DFT results

HISS+SOC gives NbZn2Al [P4/mmm] an atomic volume of 15.0 Å³ per atom.
r2SCAN meta-GGA gives WTa2V3C3 [P3m1] a DOS near E_F (about ±0.2 eV) of 0.425 states/eV per atom.
N12 gives Y2ZrAg3 [P-3m1] an atomic volume of 22.1 Å³ per atom.
optB88-vdW predicts that HfSeTe [P3m1] has a softest optical mode frequency at q = 0 (negative if unstable) of 85.76 cm⁻¹.
DFT (PBEsol) gives ZrVAs2 [P63mc] (remark: not the ground state) a compression modulus of 124 GPa.
BEEF-vdW gives Ta3Nb3As3Sb2P [C2] (-1.5% biaxial strain in the (001) plane) a computed VBM–CBM gap of 0.00 eV.
HSEsol predicts that C49 TiSi2 [Cmcm] has a softest optical mode frequency at q = 0 (negative if unstable) of 205.7 cm⁻¹.
DFT (PBEsol) gives BaGaPO [P3m1] (remark: without LO-TO splitting) a highest Γ-point phonon frequency of 546 cm⁻¹.